{"formula": "BN (boron nitride)", "sg": "F-43m", "case": "under uniaxial tension along [100], all other stress components relaxed", "xc": "r2SCAN meta-GGA", "distance between the B-N neighbours that the load stretches most (at 12.5% tensile strain) [Å]": 1.619, "distance between the B-N neighbours that the load stretches most (at 15% tensile strain) [Å]": 1.632, "distance between the B-N neighbours that the load stretches most (at 17.5% tensile strain) [Å]": 1.646, "distance between the B-N neighbours that the load stretches most (at 20% tensile strain) [Å]": 1.662, "distance between the B-N neighbours that the load stretches most (at 22.5% tensile strain) [Å]": 1.678, "distance between the B-N neighbours that the load stretches most (at 25% tensile strain) [Å]": 1.695}
{"formula": "AlN (aluminum nitride)", "sg": "P6_3mc", "case": "periodically ordered alloy containing 1 B_Al per 8 Al lattice sites, hexagonal wurtzite, P3m1-symmetric Al7BN8 cell with no net charge, shear deformation in the (10-10)[-12-10] system, otherwise stress-free", "xc": "r2SCAN meta-GGA", "remark": "past the peak, where the crystal may have given way", "distance between the B-N neighbours that the load stretches most (at 13% shear strain) [Å]": 2.522}